DFT results

1. AcFrPo₂ [R-3m, no. 166]: r2SCAN+rVV10 modulus of elasticity in shear 13 GPa, Young modulus 33 GPa
2. TiPb₉O₁₁ [P4, no. 75]: r2SCAN+rVV10 modulus of elasticity in shear 20 GPa, Young modulus 49 GPa
3. HfTaFe4 [F-43m]: r2SCAN modulus of elasticity in shear 104 GPa, Young modulus 260 GPa
4. FeNaSiBO₆ [P2₁, no. 4]: r2SCAN modulus of elasticity in shear 76 GPa, Young modulus 192 GPa
5. Al2W3N6 [Cm]: r2SCAN modulus of elasticity in shear 208 GPa, Young modulus 508 GPa
6. CsClO₄ [P4/ncc, no. 130]: r2SCAN modulus of elasticity in shear 9 GPa, Young modulus 23 GPa
7. Fe₇Nb₂Ta₄H₃ [R32, no. 155]: r2SCAN modulus of elasticity in shear 85 GPa, Young modulus 219 GPa
8. Fe₂Pa [P6₃/mmc, no. 194]: r2SCAN modulus of elasticity in shear 39 GPa, Young modulus 106 GPa
9. AlGaCo₄U₄ [P4/m, no. 83]: PBEsol modulus of elasticity in shear 52 GPa, Young modulus 142 GPa
10. IrCo [I4₁/amd, no. 141]: r2SCAN modulus of elasticity in shear 128 GPa, Young modulus 332 GPa
11. GaInK₂O₄ [I-4, no. 82]: r2SCAN modulus of elasticity in shear 20.8 GPa, Young modulus 55.5 GPa
12. Be₂₁Fe₄B₃ [R-3m, no. 166]: r2SCAN modulus of elasticity in shear 160 GPa, Young modulus 359 GPa
13. Fe₂MnF₉ [C2/c, no. 15]: r2SCAN+U modulus of elasticity in shear 34 GPa, Young modulus 73 GPa
14. Ni2AlO4 [P4332]: r2SCAN modulus of elasticity in shear 85 GPa, Young modulus 227 GPa
15. Fe₇MnBi₄BaK₃O₂₀ [Pmm2, no. 25]: r2SCAN modulus of elasticity in shear 58 GPa, Young modulus 152 GPa
16. Ag2CdSnSe4 [P-42m]: r2SCAN modulus of elasticity in shear 13 GPa, Young modulus 35 GPa